First-principles data

Compound; Space group; Case; Theory; Result
Sc2Mg3Cd3; P-4m2; -; phonons alone in PBEsol, at 300 K; electron MFP at room temperature 13.0 nm
YPd2In; P63/mmc; -; DFT-r2SCAN; "planar-surface α_s 36 %; plasmonic figure of merit −ε′/ε″ at 633 nm 0.87; R(633 nm) 60 %; visible light transmission (VLT) at 10 nm film thickness 53 %; polarization contrast in reflectance at 633 nm 14 points; ratio of the two largest principal plasma energies (smaller/larger) 1"
orthorhombic BrHOZn; Pna21, No. 33; -; r2SCAN+rVV10; calculated smallest direct band-gap energy E_g,dir 3.71 eV
hexagonal BaLiP; P63/mmc, No. 194; -; r2SCAN+rVV10; calculated smallest direct band-gap energy E_g,dir 1.34 eV
SrCa2I6; P312; temperature: 300; Boltzmann equation in PET-MAD, on a structure that the potential relaxed and DFT didn't; "κ_C/(κ_P + κ_C) at room temperature (phonon BTE, ML potential) 19 %; relative weight of the four-phonon channel in the scattering of phonons that carry heat, from MLIP-based Boltzmann transport at room temperature 19 %; Λ_50 at room temperature (phonon BTE, MLIP) 8.6 nm"
Y2CI2; R-3m; -; r2SCAN+rVV10; "electron DOS mass 2.07 m0; effective electron mass m_n* in the direction of lowest mass 0.37 m0; largest principal value of the conduction-band effective mass tensor 6.54 m0; energy separation to the next conduction band at the CBM 3.21 eV; hole DOS mass 1.53 m0; hole effective mass in the lightest direction 0.53 m0"
tetragonal Br5KPb2; I4/mcm, No. 140; -; r2SCAN+rVV10; "highest Γ-point phonon frequency without LO–TO splitting 148 1/cm; frequency ω of the phonon with the highest Raman intensity 137 1/cm; Raman scattering efficiency of the strongest peak above 50 cm⁻¹ 902.8 10⁻⁹ per cm and steradian; total Raman efficiency S_tot for shifts above 50 cm⁻¹ without LO lines 1952.5 10⁻⁹ per cm and steradian; area fraction of the most intense Raman band among all bands above 50 cm⁻¹ (excluding longitudinal modes) 46 %"
monoclinic Ag2HgSe4Si; Pc, No. 7; -; DFT-HSE06; calculated energy band gap 1.40 eV
cubic AlCuMg; F-43m, No. 216; -; DFT-PBEsol; mean atomic volume 17.6 Å^3/atom
orthorhombic BrClCs2F8; Immm, No. 71; -; DFT-HSE06; calculated smallest direct band-gap energy E_g,dir 5.21 eV
tetragonal Bi2LaPd; P4/nmm, No. 129; -; DFT-r2SCAN; "√⟨v_F²⟩ 5.13 10⁵ m/s; intermediate-to-minimum plasma frequency ratio 1.9"
CsCl-type AuLi; -; -; DFT-r2SCAN; calculated energy band gap 0.00 eV
orthorhombic CuMgS3Y; Cmcm, No. 63; -; DFT-r2SCAN; mean atomic volume 18.1 Å^3/atom
trigonal ordered CsGeBr1.5Cl1.5; P3m1, No. 156; -; DFT-r2SCAN; high-frequency dielectric constant ε_∞ (r2SCAN) 3.30
orthorhombic ordered SrMgSb0.5As1.5; Imm2, No. 44; -; r2SCAN+rVV10; mean atomic volume 25.8 Å^3/atom
MgBe2Cl6; C2/m; -; DFT-HSE06; calculated smallest direct band-gap energy E_g,dir 6.40 eV